Crystal & System & Theory & Remark & Arrhenius parameter Ea for the rate constant from the adsorbed state at 250 °C [eV] & log10[k(250 °C)/s⁻¹] for the adsorbed precursor state reacting & log10(k_rev/s⁻¹) at 250 °C & EA (Arrhenius) for volatile product desorption at 250 °C [eV] & log10 of the desorption rate constant of the gaseous product in s⁻¹ at 250 °C & log10 γ (γ = reaction probability per collision) at 250 °C \\
\hline
a-SiO2 (4.1 OH/nm²) & reaction O-H* + AlMe2(OiPr) → O-AlMe2* + iPrOH (AlMe2(OiPr) = isopropoxodimethylaluminium) at a full inhibitor layer of bis(dimethylamino)dimethylsilane (bound by SiMe2(NMe2)2 + H* → SiC4H12N* + C2H7N; 2.1 per nm²), less one molecule per cell,, 1.45 nm² cell, gas at 10 Pa & transition-state theory on HSE06-D3(BJ)//r2SCAN+rVV10 & not checked against measurements; one patch of a glass that a learned potential made; the reference layer relaxed to a lower form; the slab has a lower form; with estimated vibrations & 0.70 & 6.3 & 5.4 & 1.29 & 4.5 & 0.0 \\